First-principles data

At the HSE06 level, F on As's site in zinc-blende GaAs (space group F-43m) (in its lowest form at each charge) shows a ΔE^f (q = +2, EF = Ev, hydrostatic, ΔV/V0 = -1.5%) of 62 meV, a ΔE^f (q = +2, EF = Ev, hydrostatic, ΔV/V0 = +1.5%) of -66 meV, a change in defect formation energy at -2% biaxial strain in the (001) plane, most favorable orientation, charge state +2, Fermi level at the VBM of 143 meV, a change in defect formation energy at +2% biaxial strain in the (001) plane, most favorable orientation, charge state +2, Fermi level at the VBM of 108 meV, a formation enthalpy change of the defect in charge state +2 with uniaxial loading along [110] to -1% strain, preferred orientation, Fermi energy at the valence-band edge of 76 meV and a formation enthalpy change of the defect in charge state +2 with uniaxial loading along [110] to +1% strain, preferred orientation, Fermi energy at the valence-band edge of 16 meV.

According to r2SCAN+rVV10, monoclinic (P21/c) ZrO2 with Nd on 6.25% of the cation sites and compensating vacancies on 1.56% of the O sites (stress-free, one quasi-random Zr30Nd2O63 cell) has an effective coordination number of Nd of 6.3, an average bond length of Nd of 2.322 Å, an effective coordination number of Zr of 6.6, an average bond length of Zr of 2.142 Å, an effective coordination number of O of 3.4 and an average bond length of O of 2.148 Å.